crystal & space group & system & functional & remark & net magnetic moment μ [μB/atom] \\
\hline
CaMnSi & P4/nmm & - & LDA & - & 0.62 \\
Ba2SrIrO6 & Fm-3m & - & LAK & - & 0.30 \\
AuCrO2 & #12 & - & RPBE & - & 0.00 \\
CsCl-type HfCo & - & at 4 GPa & MS2 & not the ground state; doubtful & 0.50 \\